Calculated properties

When Pb₃GeO [Pm3̄m, #221] is calculated with PBEsol (remark: doubtful), the density of states within about 0.2 eV of the Fermi level is 0.217 states/eV per atom. When Ba₂PdAu₃Ga₄ [P4̄m2, #115] is calculated with WC, the density of states within about 0.2 eV of the Fermi level is 0.522 states/eV per atom. When Ag₂IrCl₆ [R3̄, #148] is calculated with HSE06+D3(BJ), the density of states within about 0.2 eV of the Fermi level is 0.581 states/eV per atom. We ran PBEsol on TiWNiAl5 [P2] (+3% uniaxial strain along [010], other dimensions held) and found that its density of states within about 0.2 eV of the Fermi level is 0.634 states/eV per atom, its energy relative to the unstrained cell is 11.52 meV/atom and its uniaxial stress, positive in tension is 8.353 GPa. We ran r2SCAN on Zr₄Co₄AlGa [C2/m, #12] and found that its density of states within about 0.2 eV of the Fermi level is 0.898 states/eV per atom. When FePd₂Ni₆ [C2/m, #12] is calculated with r2SCAN, the density of states within about 0.2 eV of the Fermi level is 0.832 states/eV per atom, the spin polarisation near the Fermi level is -70.09 % and the largest spin moment on one atom is 3.201 μB. We ran r2SCAN on Co₃PdNi₄ [Cm, #8] and found that its density of states within about 0.2 eV of the Fermi level is 0.899 states/eV per atom, its spin polarisation near the Fermi level is -69.61 % and its largest spin moment on one atom is 2.004 μB. We ran PBEsol on Au₅Ge [R32, #155] and found that its density of states within about 0.2 eV of the Fermi level is 0.286 states/eV per atom. When HfIrAu [Cmcm, #63] is calculated with PBEsol, the density of states within about 0.2 eV of the Fermi level is 0.484 states/eV per atom, the shear modulus (Hill average) is 65.59 GPa, the Young's modulus (Hill average) is 177.7 GPa, the Poisson's ratio (Hill average) is 0.355, the longitudinal speed of sound in a polycrystal is 4.011 km/s and the transverse speed of sound in a polycrystal is 1.903 km/s. We ran LDA on Ta₂Cr [I4/mmm, #139] (-0.5% uniaxial strain along [110]) and found that its density of states within about 0.2 eV of the Fermi level is 1.159 states/eV per atom and its mean Fermi velocity is 3.805 10⁵ m/s. We ran optB88-vdW on strontium (Sr) [Im3̄m, #229] and found that its density of states within about 0.2 eV of the Fermi level is 1.050 states/eV per atom and its mean Fermi velocity is 3.077 10⁵ m/s. We ran LDA on Ta₂MnIn [P4/mmm, #123] (on the lattice of Hf2MnIn) and found that its density of states within about 0.2 eV of the Fermi level is 1.445 states/eV per atom and its mean Fermi velocity is 2.201 10⁵ m/s. When Rh₂Pd₂SbAs [P4mm, #99] (+2% uniaxial strain along [110], other dimensions held) is calculated with PBEsol, the density of states within about 0.2 eV of the Fermi level is 0.159 states/eV per atom, the energy relative to the unstrained cell is 4.856 meV/atom and the uniaxial stress, positive in tension is 4.632 GPa. When MoRh₆Ga [P4/mmm, #123] (+2.4% uniaxial strain along [100]) is calculated with optB88-vdW, the density of states within about 0.2 eV of the Fermi level is 0.682 states/eV per atom. We ran PBEsol on BaSrAu₃Pb₄As [Pmm2, #25] (on the lattice of BaSrAu3Al4As) (remark: doubtful) and found that its density of states within about 0.2 eV of the Fermi level is 0.320 states/eV per atom. We ran LDA on TaMnNi₅Rh [Pmmm, #47] (-0.8% uniaxial strain along [010]) and found that its density of states within about 0.2 eV of the Fermi level is 0.819 states/eV per atom, its spin polarisation near the Fermi level is 12.65 % and its largest spin moment on one atom is 3.190 μB. We ran MS-B86bl on TiFe4In [F-43m] (remark: doubtful) and found that its density of states within about 0.2 eV of the Fermi level is 0.606 states/eV per atom, its spin polarisation near the Fermi level is 9.43 % and its largest spin moment on one atom is 2.100 μB. We ran SG4 on BiSbSe₃ [C2/m, #12] and found that its density of states within about 0.2 eV of the Fermi level is 0.110 states/eV per atom. When ScTe2 [Immm] (+1.5% uniaxial strain along [010], other dimensions held) is calculated with MS-B86bl, the density of states within about 0.2 eV of the Fermi level is 0.321 states/eV per atom. When RbKCo₄Te₄ [C2/m, #12] (spins ferromagnetic) is calculated with LDA, the density of states within about 0.2 eV of the Fermi level is 0.933 states/eV per atom, the spin polarisation near the Fermi level is 19.25 % and the largest spin moment on one atom is 0.625 μB. When NbIrCuAl5 [P3m1] is calculated with TM, the density of states within about 0.2 eV of the Fermi level is 0.474 states/eV per atom. When NbPtCu₄ [F4̄3m, #216] (+3.6% biaxial strain in the (001) plane, other dimensions held) is calculated with PBEsol, the density of states within about 0.2 eV of the Fermi level is 0.621 states/eV per atom, the energy relative to the unstrained cell is 43.41 meV/atom and the mean in-plane stress, positive in tension is 13.95 GPa. When K₂TaBr₆ [Fm3̄m, #225] is calculated with SCAN, the density of states within about 0.2 eV of the Fermi level is 0.968 states/eV per atom. When Mo₃CrAl₂C₂ [P3m1, #156] is calculated with MS-PBEl, the density of states within about 0.2 eV of the Fermi level is 0.564 states/eV per atom.